First-principles data

initially bare tetragonal SrTiO3(001), SrO-ended, after adsorbing 7.4 HBr per nm², 1.21 nm² cell by r²SCAN+rVV10 (remark: a rebuilt layer, which a real surface needn't reach) => highest occupied level of the slab's upper half (relative to vacuum) -7.29 eV, lowest unoccupied level of the slab's upper half (relative to vacuum) -4.98 eV
Br-covered Si(111) at 11.7 Br atoms/nm², starting from the clean (2×2) reconstruction with adatoms and rest atoms, 1.53 nm² cell by HSE06//r²SCAN+rVV10 (remark: a rebuilt layer, which a real surface needn't reach; r2SCAN+rVV10 missed its lab check on level shifts; this coverage is unstable against its neighbours, or a lower structure was missed) => highest occupied level of the slab's upper half (relative to vacuum) -6.13 eV, lowest unoccupied level of the slab's upper half (relative to vacuum) -4.58 eV